compound & system & method & remark & core-level O 1s binding-energy shift (relative to its element's mean in the defect-free film) [eV] \\
\hline
a-InGaZnO$_4$ obtained at a quenching rate of 270 K ps⁻¹ & O atom (of a hydroxyl; neighbours Ga at 1.95 Å (which has 4 O), In at 2.29 Å (6 O); H at 0.974 Å; 0.97 Å from the defect) at interstitial H (charge -1; as a hydroxyl; nearest metals Ga at 2.4 Å, In at 2.5 Å, Zn at 2.6 Å, In at 2.7 Å and Zn at 2.7 Å) & HSE06 ΔSCF on r2SCAN geometries & a learned potential made the glass; it may ionize in a larger cell; metals trap two of the electrons, and in HSE06 such forms are almost never as stable as charge +1; includes a lasting rearrangement of the glass; without the cell's charged background, about 0.2 eV higher per unit of positive charge & 1.46 \\